1. clean Cu(111), ordered monolayer of the carboxylic acid C7H5F9O2 (R-COOH → RCOO* + ½ H2, R = 1H,1H,2H,2H-perfluorohexyl), 3.64 molecules per square nanometre, with 2 in the computational cell: rev-vdW-DF2 (remark: this kind of calculation missed its lab check; such changes were mostly too negative) change in work function on coating 1.06 eV
2. bare (111)-oriented Cu$_{2}$O surface, ordered monolayer of the carboxylic acid C13H26O2 (R-COOH → RCOO* + H*, R = dodecyl, H* on a surface anion), 3.23 molecules per square nanometre, with 1 in the computational cell: BEEF-vdW on rev-vdW-DF2 geometries (remark: this kind of calculation missed its lab check; such changes were mostly too negative; a non-stoichiometric surface may be more stable; protons moved, so the layer isn't quite the equation's product; includes a rearrangement of the surface) change in work function on coating (the step in the vacuum level, with no band bending) -1.05 eV
3. bare Ag(111), ordered monolayer of the carboxylic acid C5H10O2 (R-COOH → RCOO* + ½ H2, R = butyl), 5.56 molecules per nm², 2 per cell: r2SCAN+rVV10 on rev-vdW-DF2 geometries (remark: this kind of calculation missed its lab check; such changes were mostly too negative) change in work function on coating -0.21 eV
4. clean Co(0001), ordered monolayer of the carboxylic acid C3H6O2 (R-COOH → RCOO* + ½ H2, R = ethyl), 5.44 molecules per square nanometre, with 2 in the computational cell: r2SCAN+rVV10 on rev-vdW-DF2 geometries (remark: this kind of calculation missed its lab check; such changes were mostly too negative) change in work function on coating -1.63 eV
5. bare Ta(110), ordered monolayer of the thiol C8H18S (R-SH → RS* + ½ H2, R = octyl), 5.21 molecules per nm², 2 per cell: r2SCAN+rVV10 on rev-vdW-DF2 geometries (remark: this kind of calculation missed its lab check; such changes were mostly too negative) change in work function on coating -2.78 eV
6. clean (001) surface of monoclinic HfO$_{2}$, ordered monolayer of the phosphonic acid C10H6F17O3P (R-PO(OH)2 → RPO3H* + H*, R = 1H,1H,2H,2H-perfluorodecyl, H* on a surface anion), 3.79 molecules per square nanometre, with 1 in the computational cell: rev-vdW-DF2 (remark: this kind of calculation missed its lab check; such changes were mostly too negative; includes a rearrangement of the surface) change in work function on coating (the step in the vacuum level, with no band bending) 0.12 eV
7. bare α-Al2O3(0001), ordered monolayer of the sulfonic acid C8H18O3S (R-SO3H → RSO3* + H*, R = octyl, H* on a surface anion), 5.11 molecules per nm², 1 per cell: rev-vdW-DF2 (remark: this kind of calculation missed its lab check; such changes were mostly too negative) change in work function on coating (the step in the vacuum level, with no band bending) -2.09 eV
8. clean Mo(110), ordered monolayer of the thiol C4H10S (R-SH → RS* + ½ H2, R = butyl), 4.77 molecules per square nanometre, with 1 in the computational cell: rev-vdW-DF2 (remark: this kind of calculation missed its lab check; such changes were mostly too negative) change in work function on coating -2.26 eV